Task: estimate the PET-OMat-S (machine-learned potential) result for orthorhombic TiW3CN3 in Pmm2, orthorhombic.
Answer: bulk modulus 344 GPa

Q: What does DFT-PBEsol give for Y2PdAg in Fm-3m?
A: The bulk modulus is 87 GPa.

Q: What does DFT-PBEsol give for trigonal ScAgSe2 in P3m1, trigonal?
A: The bulk modulus is 68 GPa.

Q: What does DFT-PBEsol give for trigonal Ca3SSe2 in P-3m1, trigonal?
A: The bulk modulus is 55 GPa.

Task: estimate the DFT-PBEsol result for cubic W3Cu in Pm-3n, cubic.
Answer: bulk modulus 287 GPa

Q: What does PET-OMAD-S (machine-learned potential) give for cubic NaAg3HfSe4 in P-43m, cubic?
A: The bulk modulus is 33 GPa.

Q: What does PET-OMat-S+D3(BJ) (machine-learned potential) give for In3Al2P3Sb2 in R3m?
A: The bulk modulus is 58 GPa.

Q: What does DFT-PBEsol give for monoclinic CaY3Pt4Zn2 in C2, monoclinic?
A: The bulk modulus is 113 GPa.

Q: What does DFT-PBEsol give for tetragonal MoRh2Cu in I4/mmm, tetragonal?
A: The bulk modulus is 271 GPa.

Q: What does DFT-PBEsol give for WPdCu in Cmcm?
A: The bulk modulus is 243 GPa.

Task: estimate the PET-OMAD-S (machine-learned potential) result for MgPbSn2S3Se in Pm.
Answer: bulk modulus 39 GPa

Task: estimate the DFT-PBEsol result for orthorhombic IrPt2Ag in Pmmm, orthorhombic.
Answer: bulk modulus 251 GPa

Q: What does DFT-PBEsol give for hexagonal LaRu2Ga3 in P6/mmm, hexagonal?
A: The bulk modulus is 133 GPa.

Task: estimate the PET-MAD-S 1.6 (machine-learned potential) result for monoclinic Mg2ScPd2 in C2/m, monoclinic.
Answer: bulk modulus 80 GPa

Task: estimate the DFT-PBEsol result for monoclinic ordered Mg0.25Cd0.25Hg0.25Zn0.25S in Pm, monoclinic.
Answer: bulk modulus 64 GPa

Task: estimate the WC result for rhombohedral Na4BaAs2 in R-3m, rhombohedral.
Answer: bulk modulus 28 GPa